We ran GGA-PBEsol on a 2D slab of ZrSSe (using the TiSSe cell parameters) and found that its average nearest-neighbor distance is 2.545 angstrom, its height difference Δz between the highest and lowest atoms is 3.304 angstrom and its ⟨d⟩ from the Zr site to its 6 NNs is 2.571 angstrom.
We ran GGA-PBE on In3GaO6 (R3) (+2.25% shear strain between [0001] and [11-20]) and found that its average nearest-neighbor distance is 2.074 angstrom, its shortest O–neighbor distance in the first coordination shell is 1.987 angstrom and its maximum distance from O to its first-shell neighbors is 2.343 angstrom.
When monoclinic ordered MoTe₁.₇₅S₀.₂₅ (Cm, no. 8) (+3% biaxial strain in (001), no Poisson relaxation) is calculated with rev-vdW-DF2, the average nearest-neighbor distance is 2.657 angstrom, the shortest S–neighbor distance in the first coordination shell is 2.421 angstrom and the maximum distance from S to its first-shell neighbors is 2.471 angstrom.
When monoclinic ordered Zr₀.₂₅Ti₀.₇₅O₂ (P2/m, no. 10) (-3% biaxial strain in (010), no Poisson relaxation) is calculated with r²SCAN, the average nearest-neighbor distance is 1.919 angstrom, the shortest O–neighbor distance in the first coordination shell is 1.897 angstrom and the maximum distance from O to its first-shell neighbors is 2.053 angstrom.
We ran GGA-PBEsol on PdRuGe (P63/mmc) (on the lattice of PdNiGe) and found that its average nearest-neighbor distance is 2.485 angstrom and its ⟨d⟩ from the Ru site to its 14 NNs is 2.731 angstrom.
When tetragonal Ni₃PtFe₄ (I4/mmm, no. 139) (using the Fe₄CoNi₃ cell parameters) is calculated with GGA-PBEsol, the average nearest-neighbor distance is 2.475 angstrom and the ⟨d⟩ from the Pt site to its 12 NNs is 2.477 angstrom.
When tetragonal YC2 (I4/mmm) (+3% biaxial strain in the (100) plane, other dimensions held) is calculated with GGA-PBE, the average nearest-neighbor distance is 1.717 angstrom, the shortest C–neighbor distance in the first coordination shell is 1.308 angstrom and the maximum distance from C to its first-shell neighbors is 1.308 angstrom.
We ran GGA-PBEsol on a sheet of SnTiSe4 and found that its average nearest-neighbor distance is 2.583 angstrom, its height difference Δz between the highest and lowest atoms is 3.149 angstrom, its unit-cell parameter a is 3.578 angstrom, its b-axis lattice constant is 6.523 angstrom and its ⟨d⟩ from the Sn site to its 6 NNs is 2.702 angstrom.
When tetragonal CoFeBaAs₂ (I4̄m2, no. 119) (+2% biaxial strain in (001), no Poisson relaxation) is calculated with GGA-PBE, the average nearest-neighbor distance is 2.569 angstrom, the shortest Fe–neighbor distance in the first coordination shell is 2.345 angstrom and the maximum distance from Fe to its first-shell neighbors is 2.345 angstrom.
When orthorhombic Ti₂ZrN₃ (Immm, no. 71) (ε = -3% along [010], all other strain components zero) is calculated with GGA-PBE, the average nearest-neighbor distance is 2.118 angstrom, the shortest Ti–neighbor distance in the first coordination shell is 2.110 angstrom and the maximum distance from Ti to its first-shell neighbors is 2.218 angstrom.
We ran GGA-PBE on Ba4CdO5 (I4/mmm) (on the lattice of Ba4SrO5) and found that its average nearest-neighbor distance is 2.508 angstrom and its ⟨d⟩ from the Cd site to its 6 NNs is 2.620 angstrom.
We ran GGA-PBEsol on rock-salt SnAs (Fm3̄m, no. 225) (sheared by +3.6% between the [110] and [001] axes) and found that its average nearest-neighbor distance is 2.859 angstrom, its shortest As–neighbor distance in the first coordination shell is 2.859 angstrom and its maximum distance from As to its first-shell neighbors is 2.859 angstrom.
When trigonal Pd₃Co₇ (P3m1, no. 156) (ε = +1% along [11̄00], all other strain components zero) is calculated with GGA-PBE, the average nearest-neighbor distance is 2.510 angstrom, the shortest Co–neighbor distance in the first coordination shell is 2.427 angstrom and the maximum distance from Co to its first-shell neighbors is 2.677 angstrom.
When orthorhombic Al₂InPAs₂ (Imm2, no. 44) (+2.4% biaxial strain in (010), no Poisson relaxation) is calculated with GGA-PBE, the average nearest-neighbor distance is 2.476 angstrom, the shortest P–neighbor distance in the first coordination shell is 2.405 angstrom and the maximum distance from P to its first-shell neighbors is 2.619 angstrom.
When rhombohedral ordered In₀.₆Ga₀.₄Sb (R3m, no. 160) (-3% biaxial strain in (0001), no Poisson relaxation) is calculated with GGA-PBEsol, the average nearest-neighbor distance is 2.670 angstrom, the shortest Sb–neighbor distance in the first coordination shell is 2.613 angstrom and the maximum distance from Sb to its first-shell neighbors is 2.780 angstrom.
When tetragonal Ni₆FeMn (P4/mmm, no. 123) (+2.4% biaxial strain in (110), no Poisson relaxation) is calculated with GGA-PBE, the average nearest-neighbor distance is 2.515 angstrom, the shortest Ni–neighbor distance in the first coordination shell is 2.515 angstrom and the maximum distance from Ni to its first-shell neighbors is 2.585 angstrom.
When CoPtAl2 (P4/mmm) (+2% biaxial strain in the (001) plane, other dimensions held) is calculated with GGA-PBE, the average nearest-neighbor distance is 2.588 angstrom, the shortest Co–neighbor distance in the first coordination shell is 2.555 angstrom and the maximum distance from Co to its first-shell neighbors is 2.555 angstrom.
When orthorhombic Zn₃Rb₂GeAs₄ (C222, no. 21) (+2% biaxial strain in (001), no Poisson relaxation) is calculated with GGA-PBEsol, the average nearest-neighbor distance is 2.744 angstrom, the shortest Zn–neighbor distance in the first coordination shell is 2.558 angstrom and the maximum distance from Zn to its first-shell neighbors is 2.936 angstrom.
When monoclinic Mn₂Cu₂AsSb (P2₁/m, no. 11) (ε = -4.5% along [100], all other strain components zero) is calculated with GGA-PBE, the average nearest-neighbor distance is 2.499 angstrom, the shortest Sb–neighbor distance in the first coordination shell is 2.606 angstrom and the maximum distance from Sb to its first-shell neighbors is 2.949 angstrom.
We ran GGA-PBE on tetragonal KSbO₂S (P4mm, no. 99) (sheared by +6.75% between the [001] and [110] axes) and found that its average nearest-neighbor distance is 2.234 angstrom, its shortest K–neighbor distance in the first coordination shell is 2.739 angstrom and its maximum distance from K to its first-shell neighbors is 2.845 angstrom.
We ran GGA-PBEsol on AgAl (R-3m) (on the lattice of InAl) and found that its average nearest-neighbor distance is 3.054 angstrom and its ⟨d⟩ from the Ag site to its 12 NNs is 3.108 angstrom.
When vacancy-ordered double perovskite Cs2SnBr6 (Fm-3m) (on the lattice of Cs2SnCl6) is calculated with GGA-PBE, the average nearest-neighbor distance is 2.897 angstrom and the mean distance between the Br site and its first-shell neighbors is 2.640 angstrom.
We ran GGA-PBE on a 2D slab of Mo₂NbS₃Se₃ (in-plane strain: +0.5%, biaxial) and found that its average nearest-neighbor distance is 2.465 angstrom, its height difference Δz between the highest and lowest atoms is 3.480 angstrom, its shortest S–neighbor distance in the first coordination shell is 2.401 angstrom and its maximum distance from S to its first-shell neighbors is 2.471 angstrom.
When monoclinic BiSrO₃ (+4.5% biaxial strain in (001), no Poisson relaxation) is calculated with r²SCAN, the average nearest-neighbor distance is 2.283 angstrom, the shortest Bi–neighbor distance in the first coordination shell is 2.147 angstrom and the maximum distance from Bi to its first-shell neighbors is 2.431 angstrom.
We ran GGA-PBE on orthorhombic Al₂Ni (Immm, no. 71) (sheared by +1.2% between the [010] and [001] axes) and found that its average nearest-neighbor distance is 2.547 angstrom, its shortest Ni–neighbor distance in the first coordination shell is 2.572 angstrom and its maximum distance from Ni to its first-shell neighbors is 2.730 angstrom.
We ran GGA-PBE on RbI (Fm-3m) (on the lattice of RbBr) and found that its average nearest-neighbor distance is 3.511 angstrom and its ⟨d⟩ from the I site to its 6 NNs is 3.511 angstrom.
When Ta3N5 (Cmcm) (+1.6% biaxial strain in the (001) plane, other dimensions held) is calculated with GGA-PBE, the average nearest-neighbor distance is 2.033 angstrom, the shortest N–neighbor distance in the first coordination shell is 1.980 angstrom and the maximum distance from N to its first-shell neighbors is 2.305 angstrom.
When a 2D slab of Sn₂SiGeSe₈ (in-plane strain: +1.2%, biaxial) is calculated with GGA-PBE, the average nearest-neighbor distance is 2.579 angstrom, the height difference Δz between the highest and lowest atoms is 3.104 angstrom, the shortest Sn–neighbor distance in the first coordination shell is 2.720 angstrom and the maximum distance from Sn to its first-shell neighbors is 2.742 angstrom.
We ran rev-vdW-DF2 on WMoSe3Te (P3m1) (-2.25% uniaxial strain along [11-20], other dimensions held) and found that its average nearest-neighbor distance is 2.567 angstrom, its shortest Te–neighbor distance in the first coordination shell is 2.711 angstrom and its maximum distance from Te to its first-shell neighbors is 2.724 angstrom.
We ran r²SCAN on orthorhombic Sn₂ZrPb₃O₉ (Pmm2, no. 25) (+1% biaxial strain in (001), no Poisson relaxation) and found that its average nearest-neighbor distance is 2.141 angstrom, its shortest O–neighbor distance in the first coordination shell is 1.977 angstrom and its maximum distance from O to its first-shell neighbors is 2.195 angstrom.
When ZrCuInBi (P4/nmm) (+2% biaxial strain in the (001) plane, other dimensions held) is calculated with GGA-PBE, the average nearest-neighbor distance is 2.926 angstrom, the shortest Bi–neighbor distance in the first coordination shell is 2.809 angstrom and the maximum distance from Bi to its first-shell neighbors is 3.077 angstrom.
When orthorhombic GaPtCa (Pnma, no. 62) (ε = +2% along [100], all other strain components zero) is calculated with r²SCAN, the average nearest-neighbor distance is 2.741 angstrom, the shortest Pt–neighbor distance in the first coordination shell is 2.606 angstrom and the maximum distance from Pt to its first-shell neighbors is 2.667 angstrom.